First-principles data

Compound & Space group & Case & Method & Remark & Surface energy [J/m2] & measured \\
\hline
hexagonal close-packed Zr & - & (0001) face, 10.3 Å slab & PET-MAD-S 1.6 (machine-learned potential) & - & 1.8 & Zr (α (hcp), P63/mmc): mean surface energy = 1.9 J/m² \\
Bi2O2Se & I4/mmm & (101) surface, 11.1 Å film & PBEsol+D3 & doubtful: it includes the strain energy of another functional's geometry & 0.9 & - \\
Cu & - & (111) face, 10.3 Å slab & PBEsol+D3(BJ) & doubtful: it includes the strain energy of another functional's geometry & 2.6 & Cu (Fm-3m): mean surface energy = 1.72 J/m² (polycrystal) \\
Al₂NiRu & P4/mmm, No. 123 & (110) face, 8.4 Å slab & LDA & doubtful: it includes the strain energy of another functional's geometry & 2.5 & - \\
TiTaSi2 & Immm & (100) surface, 7.1 Å film & PW91 & doubtful: it includes the strain energy of another functional's geometry & 1.9 & - \\
Ga₃PAs₂ & Pmn2₁, No. 31 & (100) face, 4.0 Å slab & PBEsol+D3(BJ) & doubtful: it includes the strain energy of another functional's geometry & 0.9 & - \\
ferroelectric orthorhombic HfO₂ & - & (100) face, 5.3 Å slab & MACE-MPA-0 (machine-learned potential) & - & 0.9 & - \\
α-CdSO₄ & - & (100) face, 13.2 Å slab & PBE+D3 & - & 0.6 & - \\
InCl & Cmcm & (001) surface, 11.2 Å film & PET-MAD-S 1.6 (machine-learned potential) & - & 0.2 & - \\
Zr₂CS MAX phase & - & (112̄0) face, 5.1 Å slab & PBEsol & - & 2.4 & - \\
Al₄P₃Sb & R3m, No. 160 & (112̄0) face, 4.0 Å slab & r2SCAN & doubtful: it includes the strain energy of another functional's geometry & 0.6 & - \\
GaInScN₃ & P3m1, No. 156 & (112̄0) face, 4.8 Å slab & PBEsol & - & 2.2 & - \\
HgCdTe₂ & R3m, No. 160 & (112̄0) face, 9.2 Å slab & r2SCAN & doubtful: it includes the strain energy of another functional's geometry & 0.2 & - \\
antifluorite Li₂S & - & (110) face, 8.1 Å slab & r2SCAN & - & 0.6 & - \\
Nb & - & (110) face, 7.0 Å slab & PET-OMat-S (machine-learned potential) & - & 2.0 & Nb (Im-3m): mean surface energy = 2.1 J/m² (high temperature, near melting point) \\
NbTa₂C₃ & P3̄m1, No. 164 & (101̄0) face, 5.4 Å slab & PBEsol & - & 3.6 & - \\
MoTiN & Imma, No. 74 & (100) face, 6.2 Å slab & MACE-MPA-0 (machine-learned potential) & - & 2.2 & - \\
Ti₃Se₄ & P6₃/m, No. 176 & (0001) face, 7.1 Å slab & PBE & - & 0.7 & - \\
OsO2 & P42/mnm & (100) surface, 8.9 Å film & MACE-MPA-0 (machine-learned potential) & - & 1.7 & - \\
CGeSi₆ & P3m1, No. 156 & (112̄0) face, 9.2 Å slab & PBE & - & 0.6 & - \\
monoclinic Cu2GeS3 & Cc & (010) surface, 17.0 Å film & r2SCAN+D3(BJ)-ATM & - & 0.6 & - \\
B1 InN & - & (001) face, 16.3 Å slab & PBE & doubtful: it includes the strain energy of another functional's geometry & 0.7 & - \\
Al₄TaTi & Amm2, No. 38 & (010) face, 3.9 Å slab & LDA & - & 2.1 & - \\
WMnO₄ & P2/c, No. 13 & (001) face, 5.0 Å slab & PBE & doubtful: it includes the strain energy of another functional's geometry & 0.6 & - \\